DFT results

Crystal  Symmetry  System  Theory  Calculated minimum direct energy gap [eV]
SnGeSSe3  P3m1  -0.8% biaxial strain in the (0001) plane  GW (G0W0@PBE)  1.075
SnMoS4  P-6m2  -  DFT (r2SCAN)  1.229